DFT results

The reaction O-AlCl2* + OH → O-AlCl(OH)* + Cl (ligand's substitution by a radical; following O-H* + AlCl3 → O-AlCl2* + HCl; the grafted Al is bonded to one O and one OH of the surface) on SiO₂(101) (α-cristobalite, 4.9 single silanols/nm²) (1.63 nm² cell) was studied in HSE06-D3(BJ)//r2SCAN+rVV10 (remark: not checked against measurements; an electron probably moves on adsorption; the surface has already gained unpaired spins), where its adsorption energy before reaction (negative if bound) equals -0.96 eV.
Within PBEsol + defect scattering theory, Al vacancy in Al5W in P6322 (the 6g Al site) (remark: not checked against measurements; only the initial slope, as a whole at.% may add far less; may not be converged with the cell's size) is found to have a residual resistivity in the dilute limit (averaged over directions) of 11.5 μΩ cm per at.%.
Within ωB97M-V/SMD//B3LYP-D4, aqueous-phase HF₂⁻-induced scission of the silicon–nitrogen bond in SiH(NH₂)₂-NHSiH₃ (a cluster representing hydrogen-rich nitride or polysilazane) (3 further explicit waters, etchant at 1 mol/L, associative path) (remark: this method missed its lab check) is found to have an electronic energy of the reactant complex relative to the separated reactants of -44.2 kJ/mol, an electronic energy of the first transition state relative to the separated reactants (Si-F forms) of -34.3 kJ/mol, an electronic energy of the first intermediate relative to the separated reactants (adduct) of -114.2 kJ/mol, an electronic energy of the second transition state relative to the separated reactants (Si-F forms) of -45.6 kJ/mol, an electronic energy of the second intermediate relative to the separated reactants (adduct) of -82.6 kJ/mol and an electronic energy of the third transition state relative to the separated reactants (H transfer) of -51.4 kJ/mol.
gaseous CH3F (name: fluoromethane) was studied in binary-encounter-Bethe (BEB) theory on Hartree-Fock orbitals with an ωB97M-V threshold (remark: not checked against measurements), where its total electron-impact ionization cross section at 200 eV equals 3.40 Å², its total electron-impact ionization cross section at 500 eV equals 2.14 Å² and its total electron-impact ionization cross section at 1000 eV equals 1.33 Å².
Within harmonic transition-state theory on r2SCAN+rVV10//rev-vdW-DF2, Mo–ring bond cleavage in Mo(cyclo[CCHCHCHCHCH])(C₆H₆)* on Mo(111) to give adsorbed Mo(C₆H₆) and adsorbed cyclo[CCHCHCHCHCH] (remark: the same calculation in rev-vdW-DF2 missed its lab check on barriers) is found to have a log10 of the forward rate constant in s⁻¹ (200 °C) of 12.0, a log10 of the forward rate constant in s⁻¹ (300 °C) of 12.0, a log10 of the forward rate constant in s⁻¹ (400 °C) of 12.1 and a log10 of the backward rate constant in s⁻¹ (300 °C, per site at unit coverages) of 9.2.
zinc-blende GaN co-doped with 4.17% Be on the cation sublattice and 4.17% O on the anion sublattice (stress-free, one quasi-random Ga46Be2N46O2 cell) was studied in r2SCAN meta-GGA (remark: not checked against measurements), where its lattice constant a equals 4.480 Å.
gas-phase cleavage of the parent ion MgCl(NCO)⁺ into the fragment ion Mg(NCO)⁺ and atomic Cl was studied in ωB97M-V//ωB97X-D3(BJ) (remark: not checked against measurements), where its dissociation energy at 0 K equals 1.98 eV.
The indium-vacancy pair (In_Ga–V_N) in α-gallium(III) nitride (charge +1) was studied in r2SCAN meta-GGA (remark: the vacancy's electrons may be shared out unevenly), where its Bader charge of Ga (mean over 2 atoms 2.4 Å from the defect's centre) equals 1.33 e, its Bader charge of Ga (one atom 2.5 Å from the defect's centre) equals 1.38 e, its Bader charge of N (mean over 3 atoms 2.6 Å from the defect's centre) equals -1.59 e, its Bader charge of N (one atom 3.1 Å from the defect's centre) equals -1.60 e, its Bader charge of Ga (one atom 3.1 Å from the defect's centre) equals 1.62 e and its Bader charge of N (mean over 3 atoms 3.3 Å from the defect's centre) equals -1.59 e.
Within HSE06 on r2SCAN geometries, a Ga atom (neighbours O at 1.81, 1.82, 1.83 and 1.93 Å; nearest metal Ga at 3.05 Å; 2.53 Å from the defect) at interstitial H (charge +1; as a hydroxyl; nearest metals Ga at 2.5 Å, In at 2.7 Å, Ga at 2.9 Å, Ga at 3.2 Å and In at 3.2 Å) in a-InGaO (In:Ga = 3:1) (remark: such values missed their lab check; a learned potential made the glass; the sign means little, as η is near 1) is found to have a quadrupole coupling C_Q of ⁷¹Ga of -14.9 MHz and a field-gradient asymmetry η of 0.94.
Within rev-vdW-DF2//r2SCAN+rVV10, the etch step (*O)(*Si)(*SiF)SiF + HF(g) → (*O)(*Si)SiF2 + *SiHF (HF breaking the Si-Si dimer bond; O inserted in one of its back bonds) on (100) silicon with a 2×1 dimer reconstruction and every dimer atom singly F-terminated (1.18 nm² cell) (remark: not checked against measurements) is found to have an adsorption energy before reaction (negative if bound) of -0.30 eV and a reaction energy (from the separated reactants to the product) of -1.76 eV.
CNH₂* on Si-terminated TaSi₂(101̄2) was studied in rev-vdW-DF2 (remark: this method missed its lab check; the surface itself rearranges), where its formation energy (against CH4(g), NH3(g) and H2(g)) equals 1.12 eV.
the second transition state (TS2) for breaking the Si-N bond of the Si3N4 model cluster Si(NH₂)₂F-NHSiH₃ with OH⁻(aq) (no further explicit waters, etchant at 1 mol/L, associative path; at this point: Si-N breaks and H transfer) was studied in ωB97M-V/SMD//B3LYP-D4, where its Si-N Wiberg bond order (bond to the leaving group) equals 0.15, its intrinsic atomic orbital charge on the central Si equals 1.86 e and its intrinsic atomic orbital charge on the leaving N equals -1.25 e.
Within RPBE//rev-vdW-DF2, the reaction AlH2(dmap)* → AlH(dmap)* + H* on Cu(111) (dmap: 1-dimethylamino-2-propoxide) (remark: this method puts whole depositions too far uphill) is found to have a reaction energy (each species adsorbed separately) of -0.23 eV.
gaseous SiEt(NMe2)3 (name: tris(dimethylamino)(ethyl)silane) was studied in ωB97M-V//ωB97X-D3(BJ) (remark: not checked against measurements), where its vertical ionization energy equals 7.64 eV and its adiabatic ionization energy equals 7.24 eV.
A surface O atom (bonded to Ir, and to W of the adsorbate; 0.8 Å above the adsorbate-free surface's top heavy atom) beside intact adsorbed WF6 on 0.25 ML O(fcc)/Ir(111)-(2×2) (coverage 0.98 per nm²) was studied in RPBE ΔSCF on r2SCAN+rVV10 geometries (remark: its lab check passed, but had no case like this; partly dissociated, with a bond stretched by over 18%; a bond of the surface opens), where its core-level O 1s binding energy (from the Fermi level, calibrated to one measured line) equals 530.21 eV.
A Si atom (bonded to 4 O at 1.59 to 1.81 Å; 3.1 Å from the defect's centre; 5.0 Å into the amorphous SiO2 from the interface) at a Si dangling bond (backed by three O) (charge +1; 4.0 Å into the amorphous SiO2 from the interface) in a stack of SiO₂/Si(110) was studied in r2SCAN ΔSCF on HSE06 geometries (remark: atoms' shifts narrowly missed their lab check; one small model of the interface; atoms move off their sites; a final state kept from drawing electrons into an empty level; the frozen core made Si's shifts 12% too large in test molecules), where its core-level Si 2p binding-energy shift (relative to the same atom without the defect) equals 1.47 eV.
Within CCSD(T)//ωB97X-D3(BJ), the gas-phase dissociation SiEtCl3 → SiCl3 + C2H5 (remark: not checked against measurements) is found to have a bond dissociation energy at 0 K of 3.91 eV.
The boron-oxygen pair (B_C–Oᵢ) in 4H-silicon carbide (4H polytype, charge +2, spin 1/2, on the quasi-cubic site of C, about Cs symmetry, nucleus: B with 1 O at 1.32 Å and 2 Si at 1.96 Å, part of the defect and with the most spin) was studied in r2SCAN on HSE06 geometries (remark: in a test radical the isotropic part was over 25% off the all-electron value), where its isotropic ¹¹B hyperfine coupling a equals 6.54 MHz and its axial ¹¹B hyperfine coupling b (A∥ = a + 2b) equals 24.9 MHz.
polar o-ZrO₂ with 18.8% of the cations replaced by Al and 4.69% of the O sites left vacant as compensation (stress-free, one quasi-random Zr26Al6O61 cell, single domain, axis 1 the long one and 3 along the polarization as counted from fluorite) was studied in DFT-LDA (remark: not checked against measurements; the polar phase is strongly distorted), where its elastic constant C11 equals 280 GPa, its elastic constant C22 equals 363 GPa, its elastic constant C33 equals 368 GPa, its elastic constant C23 equals 145 GPa, its elastic constant C13 equals 97 GPa and its elastic constant C12 equals 151 GPa.
The band of the bend of OH bonded to three La (the 3rd highest in wavenumber of 6 such; one mode per cell) on hydroxylated hexagonal La2O3(0001), with 10.0 OH per nm² (1.2 nm² cell) was studied in r2SCAN+rVV10 (remark: such values missed their lab check in r2SCAN+rVV10; one of several forms of this termination), where its harmonic wavenumber equals 741 cm-1 and its harmonic wavenumber with D in place of H equals 537 cm-1.
Al,W-codoped polar orthorhombic ZrO₂ (Pca2₁) with 6.25% Al and 3.12% W on the cation sites (stress-free, one quasi-random Zr29Al2WO64 cell) was studied in r2SCAN+rVV10 (remark: not checked against measurements; uncertain, as one strain is very soft), where its Hill bulk modulus equals 182 GPa and its Hill shear modulus equals 89 GPa.
C on B's site in cubic BAs in F-43m (charge +1) was studied in HSE06 hybrid DFT, where its on-site force constant of C (in any direction) equals 17.7 eV/Å².
Within r2SCAN + T-matrix and Boltzmann transport, interstitial Zn in MgO in Fm-3m (charge +2, no free-carrier scattering, 1e20 defects/cm³) (remark: this method missed its lab check on dopants that give free carriers; the defect's scattering is probably a little low) is found to have a lattice thermal conductivity at 200 K of 41.7 W/(m K), a lattice thermal conductivity at 400 K of 25.4 W/(m K) and a lattice thermal conductivity at 600 K of 17.9 W/(m K).
Within r2SCAN+rVV10, monoclinic P21/c Hf₀.₅Zr₀.₅O₂ with 12.5% cation-site La doping and 3.12% of O sites vacant for charge compensation (stress-free, one quasi-random Hf14Zr14La4O62 cell) (remark: not checked against measurements) is found to have a Hill bulk modulus of 172 GPa and a Hill shear modulus of 81 GPa.